First-principles data

Au1 Fe2 Y6 (Immm) / DFT (r2SCAN) / Y 4d contribution to N(E_F) in states per eV per Y atom: 0.85 / Fe 3d contribution to N(E_F) in states per eV per Fe atom: 0.53 / Au 5d contribution to N(E_F) in states per eV per Au atom: 0.11
InVO₄-I / r2SCAN shifted to the HSE06 gap / absorption threshold for vertical transitions at α = 1 μm⁻¹: 4.83 eV / calculated excess of the optical onset over the energy gap: 0.30 eV / absorption threshold for vertical transitions at α = 10 μm⁻¹: 5.04 eV / 589 nm absorption coefficient due to k-conserving transitions: 0.00 per μm / ideal solar conversion efficiency of a 0.5 micron thick PV cell without phonon-assisted absorption: 0.0 %
Ag2 F8 Ge1 K1 (P1̄) / DFT (r2SCAN) / potassium electric field gradient (V_zz): 2.89 ×10²¹ V/m² / K quadrupolar asymmetry parameter η_Q: 0.84 / abs(C_Q) for K: 4.21 MHz / highest NQR transition frequency for K: 2.34 MHz / silver electric field gradient (V_zz): 6.01 ×10²¹ V/m² / Ag quadrupolar asymmetry parameter η_Q: 0.34
Li13 Sn5 (P3̄m1) / DFT (r2SCAN) / imaginary part of the interband dielectric function at 0.5 eV: 19 / imaginary part of the interband dielectric function at 0.75 eV: 12 / imaginary part of the interband dielectric function at 1 eV: 13 / imaginary part of the interband dielectric function at 1.25 eV: 14 / imaginary part of the interband dielectric function at 1.5 eV: 12 / imaginary part of the interband dielectric function at 2 eV: 10
ScHf2ZnN (P4/mmm) / DFT (r2SCAN) / D(E_F) with spin-orbit interaction: 0.42 per eV per atom / cohesive energy per atom with spin-orbit coupling (SOC): 5.38 eV atom⁻¹
Ca6 O17 P4 Sr1 (R3̄m) / r2SCAN shifted to the HSE06 gap / refractive index in the long-wavelength limit: 1.68 / electronic dielectric constant: 2.81 / real refractive index (589 nm): 1.69 / birefringence in the long-wavelength limit: 0.007 / birefringence at 589 nm: 0.007 / Abbe value: 67
Sr3AlP3 (Cmce) / r2SCAN+rVV10 / dE_g/dP: -20.4 meV/GPa / calculated derivative of the band gap with respect to ln V: 1.09 eV / calculated derivative of the smallest direct gap with respect to ln V: 1.09 eV / incompressibility K: 53.3 GPa
Ce1 Ir3 Si2 (P6/mmm) / DFT (r2SCAN) / electron occupation of the 5d subshell per cerium atom: 2.2 / occupied Ce 5d band center relative to the Fermi level: -3.22 eV / electron occupation of the 4f subshell per cerium atom: 1.2 / occupied Ce 4f band center relative to the Fermi level: -0.47 eV / electron occupation of the 5d subshell per iridium atom: 8.1 / occupied Ir 5d band center relative to the Fermi level: -3.45 eV